Task: estimate the r2SCAN meta-GGA result for monoclinic Zr2P2O12Se (space group Cc).
Answer: nearest-neighbour bond length d(P–O) 1.52 angstrom, nearest-neighbour bond length d(Se–O) 1.62 angstrom and nearest-neighbour bond length d(Zr–O) 1.98 angstrom

Q: What does r2SCAN meta-GGA give for tetragonal Cu4CaSi2 (space group I4/mcm)?
A: The distance between nearest copper atoms is 2.36 angstrom, the nearest-neighbour bond length d(Cu–Si) is 2.41 angstrom and the nearest-neighbour bond length d(Ca–Cu) is 2.96 angstrom.

Task: estimate the r²SCAN+U result for monoclinic V3ZrBa4O12 (space group C2).
Answer: nearest-neighbour bond length d(V–O) 1.84 angstrom, nearest-neighbour bond length d(Zr–O) 2.04 angstrom and nearest-neighbour bond length d(Ba–O) 2.73 angstrom

Task: estimate the r2SCAN meta-GGA result for orthorhombic Pt3KO6 (space group Cmmm).
Answer: nearest-neighbour bond length d(Pt–O) 1.96 angstrom and nearest-neighbour bond length d(K–O) 2.51 angstrom

Q: What does r2SCAN meta-GGA give for hexagonal In3PdSc3Ge2 (space group P-62m)?
A: The nearest-neighbour bond length d(In–Ge) is 2.71 angstrom, the nearest-neighbour bond length d(Pd–In) is 2.72 angstrom and the nearest-neighbour bond length d(Sc–Pd) is 2.92 angstrom.

Task: estimate the r²SCAN+U+rVV10 result for monoclinic Co2TlRbBr6 (space group C2/c).
Answer: nearest-neighbour bond length d(Co–Br) 2.37 angstrom, nearest-neighbour bond length d(Tl–Br) 3.17 angstrom and nearest-neighbour bond length d(Rb–Br) 3.49 angstrom

Task: estimate the r²SCAN+rVV10 result for trigonal Ti3Se2S4 (space group P3m1).
Answer: nearest-neighbour bond length d(Ti–S) 2.40 angstrom and nearest-neighbour bond length d(Ti–Se) 2.55 angstrom

Task: estimate the r²SCAN+rVV10 result for rhombohedral Cd2EuI6 (space group R-3m).
Answer: nearest-neighbour bond length d(Cd–I) 3.02 angstrom and nearest-neighbour bond length d(Eu–I) 3.19 angstrom

Task: estimate the r2SCAN meta-GGA result for orthorhombic CuNiLa2 (space group Amm2).
Answer: nearest-neighbour bond length d(Ni–Cu) 2.65 angstrom, nearest-neighbour bond length d(La–Ni) 2.88 angstrom and nearest-neighbour bond length d(La–Cu) 2.96 angstrom

Task: estimate the r2SCAN meta-GGA result for tetragonal PdV7 (space group I4/mmm).
Answer: distance between nearest vanadium atoms 2.52 angstrom and nearest-neighbour bond length d(V–Pd) 2.62 angstrom

Task: estimate the r2SCAN meta-GGA result for ZrMnFe (space group Amm2).
Answer: distance between nearest iron atoms 2.50 angstrom, distance between nearest manganese atoms 2.52 angstrom, nearest-neighbour bond length d(Mn–Fe) 2.54 angstrom and nearest-neighbour bond length d(Zr–Mn) 2.94 angstrom

Q: What does r²SCAN+rVV10 give for RbNaPdSb2 (space group Cmcm)?
A: The nearest-neighbour bond length d(Pd–Sb) is 2.72 angstrom, the nearest-neighbour bond length d(Na–Sb) is 3.15 angstrom and the nearest-neighbour bond length d(Rb–Sb) is 3.74 angstrom.

Task: estimate the r2SCAN meta-GGA result for trigonal Sn3Ca9N2 (space group P-3m1).
Answer: nearest-neighbour bond length d(Ca–N) 2.32 angstrom and nearest-neighbour bond length d(Ca–Sn) 3.46 angstrom

Q: What does r2SCAN meta-GGA give for tetragonal ZnPtSc2 (space group P4/mmm)?
A: The nearest-neighbour bond length d(Sc–Pt) is 2.85 angstrom and the nearest-neighbour bond length d(Sc–Zn) is 2.85 angstrom.

Q: What does r2SCAN meta-GGA give for orthorhombic Rh5RuFe2 (space group Pbam)?
A: The nearest-neighbour bond length d(Ru–Rh) is 2.64 angstrom and the nearest-neighbour bond length d(Fe–Rh) is 2.65 angstrom.

Q: What does r2SCAN meta-GGA give for tetragonal GaIrZr4 (space group I422)?
A: The nearest-neighbour bond length d(Ir–Ga) is 2.70 angstrom and the nearest-neighbour bond length d(Zr–Ir) is 2.85 angstrom.

Task: estimate the r2SCAN meta-GGA result for triclinic Au2Pd4Mn (space group P1).
Answer: nearest-neighbour bond length d(Mn–Pd) 2.70 angstrom and nearest-neighbour bond length d(Pd–Au) 2.74 angstrom

Task: estimate the r²SCAN+rVV10 result for orthorhombic CdCs2GeS4 (space group Fddd).
Answer: nearest-neighbour bond length d(Ge–S) 2.23 angstrom, nearest-neighbour bond length d(Cd–S) 2.53 angstrom and nearest-neighbour bond length d(Cs–S) 3.59 angstrom

Task: estimate the r2SCAN meta-GGA result for TiCoPt2 (space group I4/mmm).
Answer: nearest-neighbour bond length d(Co–Pt) 2.71 angstrom and nearest-neighbour bond length d(Ti–Pt) 2.71 angstrom

Q: What does r²SCAN+rVV10 give for NaAuScTe3 (space group Cmcm)?
A: The nearest-neighbour bond length d(Au–Te) is 2.70 angstrom, the nearest-neighbour bond length d(Sc–Te) is 2.92 angstrom and the nearest-neighbour bond length d(Na–Te) is 3.25 angstrom.

Task: estimate the r2SCAN meta-GGA result for SrNiSn2 (space group Cmcm).
Answer: nearest-neighbour bond length d(Ni–Sn) 2.51 angstrom and nearest-neighbour bond length d(Sr–Sn) 3.44 angstrom

Q: What does r²SCAN+rVV10 give for GeAsP (space group P1)?
A: The distance between nearest phosphorus atoms is 2.22 angstrom, the nearest-neighbour bond length d(As–P) is 2.32 angstrom and the nearest-neighbour bond length d(Ge–P) is 2.35 angstrom.

Task: estimate the r²SCAN+rVV10 result for orthorhombic SrBa2Na3As2P (space group Amm2).
Answer: nearest-neighbour bond length d(Na–P) 2.98 angstrom, nearest-neighbour bond length d(Na–As) 3.04 angstrom, nearest-neighbour bond length d(Sr–P) 3.18 angstrom and nearest-neighbour bond length d(Ba–P) 3.29 angstrom

Task: estimate the r²SCAN+rVV10 result for TiSnF6 (space group P2/c).
Answer: nearest-neighbour bond length d(Ti–F) 1.80 angstrom and nearest-neighbour bond length d(Sn–F) 2.16 angstrom

Q: What does r2SCAN meta-GGA give for monoclinic Ag6Se2F (space group C2/m)?
A: The nearest-neighbour bond length d(Ag–F) is 2.51 angstrom and the nearest-neighbour bond length d(Ag–Se) is 2.73 angstrom.

Q: What does r²SCAN+rVV10 give for orthorhombic BiYbSr2Li3Sb2 (space group Amm2)?
A: The nearest-neighbour bond length d(Li–Sb) is 2.94 angstrom, the nearest-neighbour bond length d(Li–Bi) is 2.95 angstrom, the nearest-neighbour bond length d(Yb–Sb) is 3.21 angstrom and the nearest-neighbour bond length d(Sr–Sb) is 3.32 angstrom.

Task: estimate the r2SCAN meta-GGA result for hexagonal ZnRu3Mn3P4 (space group P-6m2).
Answer: nearest-neighbour bond length d(Ru–P) 2.32 angstrom, nearest-neighbour bond length d(Mn–P) 2.43 angstrom and nearest-neighbour bond length d(Zn–P) 2.73 angstrom

Task: estimate the r2SCAN meta-GGA result for orthorhombic CuBi3SrS6 (space group Pmc2_1).
Answer: nearest-neighbour bond length d(Cu–S) 2.30 angstrom, nearest-neighbour bond length d(Bi–S) 2.60 angstrom and nearest-neighbour bond length d(Sr–S) 3.02 angstrom

Q: What does r2SCAN meta-GGA give for tetragonal AuMo2Ti3 (space group P4/mmm)?
A: The nearest-neighbour bond length d(Ti–Mo) is 2.67 angstrom and the nearest-neighbour bond length d(Ti–Au) is 2.84 angstrom.

Task: estimate the r²SCAN+U result for Fe6OF11 (space group Cm).
Answer: nearest-neighbour bond length d(Fe–O) 1.81 angstrom and nearest-neighbour bond length d(Fe–F) 1.98 angstrom

Task: estimate the r2SCAN meta-GGA result for orthorhombic Al2Pt5Ni (space group Pbam).
Answer: nearest-neighbour bond length d(Ni–Pt) 2.60 angstrom and nearest-neighbour bond length d(Pt–Al) 2.61 angstrom

Task: estimate the r2SCAN meta-GGA result for monoclinic RuLaBa2O6 (space group C2/m).
Answer: nearest-neighbour bond length d(Ru–O) 1.96 angstrom, nearest-neighbour bond length d(La–O) 2.35 angstrom and nearest-neighbour bond length d(Ba–O) 2.76 angstrom